Simulation summary

At the SevenNet-l3i5 (machine-learned potential) level, tetragonal BiPtHo [P42/mmc, No. 131] shows a total-energy difference E − E(ordered F-43m) of 222.3 meV/atom. At the PBEsol level, tetragonal CuLiS [P4/nmm, No. 129] shows a total-energy difference E − E(ordered F-43m) of 32.46 meV/atom. At the PET-MAD-S 1.6 (machine-learned potential) level, tetragonal PtZrGe [P42/mmc, No. 131] shows a total-energy difference E − E(ordered F-43m) of 381.8 meV/atom. According to SevenNet-0 (machine-learned potential), orthorhombic TiSiO4 [Pmma, No. 51] has a total-energy difference E − E(ordered F-43m) of 23.28 meV/atom. At the r2SCAN level, tetragonal SnHfSrBaO6 [P4/nmm, No. 129] (remark: doubtful: it includes the strain energy of another functional's geometry) shows a total-energy difference E − E(ordered F-43m) of 11.23 meV/atom. At the PBE level, tetragonal SnTiPbBaO6 [P4/nmm, No. 129] shows a total-energy difference E − E(ordered F-43m) of 0.803 meV/atom. At the SevenNet-l3i5 (machine-learned potential) level, tetragonal AgNaO [P4/nmm, No. 129] shows a total-energy difference E − E(ordered F-43m) of -47.26 meV/atom. According to WC, tetragonal AuScGe [P4/nmm, No. 129] (remark: doubtful: it includes the strain energy of another functional's geometry) has a total-energy difference E − E(ordered F-43m) of 353.5 meV/atom. According to LDA, cubic InNiAuMn [P-43m, No. 215] (remark: doubtful: it includes the strain energy of another functional's geometry) has a total-energy difference E − E(ordered F-43m) of -7.092 meV/atom. According to PBEsol, tetragonal NbHfSrBaO6 [P4/nmm, No. 129] (remark: doubtful: it includes the strain energy of another functional's geometry) has a total-energy difference E − E(ordered F-43m) of -4.033 meV/atom. At the PET-OMAD-S (machine-learned potential) level, YScAuGa [P42/mmc] shows a total-energy difference E − E(ordered F-43m) of 0.455 meV/atom. According to PBEsol, tetragonal SnRbCsI6 [P42/mmc, No. 131] has a total-energy difference E − E(ordered F-43m) of -0.241 meV/atom. At the HSE06 level, cubic ZnLiN [P-43m, No. 215] (remark: doubtful: it includes the strain energy of another functional's geometry) shows a total-energy difference E − E(ordered F-43m) of 75.42 meV/atom. According to revPBE, ZrNF [P-43m] has a total-energy difference E − E(ordered F-43m) of -156.5 meV/atom. According to SevenNet-l3i5 (machine-learned potential), tetragonal PbCdPt [P4/nmm, No. 129] has a total-energy difference E − E(ordered F-43m) of 47.71 meV/atom. According to PBE, tetragonal BiHfBaNaO6 [P42/mmc, No. 131] has a total-energy difference E − E(ordered F-43m) of 0.116 meV/atom.